Simulation summary

compound & case & functional & remark & d(Si–Cl) at the transition state for the bond being cleaved [Å] & imaginary frequency of the transition state (magnitude, rigid slab) [cm⁻¹] & net charge on the adsorbate at the saddle point (Bader partitioning) [e] & E_ZPE(TS) − E_ZPE(IS) [eV] \\
\hline
the reaction SiH3Cl* → SiH3* + Cl* on Si-terminated PtSi(011) (axes b < a < c) precovered with 3.8 CH2CHCH2 per nm² & 1.58 nm² cell & rev-vdW-DF2 & the barrier may be too high, as the path starts above the reactants' lowest state & 2.31 & 205 & -0.16 & -0.03 \\
the reaction Si2Cl6* → SiCl2SiCl3* + Cl* on Si-terminated C54-TiSi2(111) precovered with 8.8 CH3 per nm² & 1.36 nm² cell & rev-vdW-DF2 & the surface itself rearranges; may include a further rebuilding of the surface; the barrier may be too low, as DFT didn't follow the whole path & 2.62 & 133 & -0.69 & -0.04 \\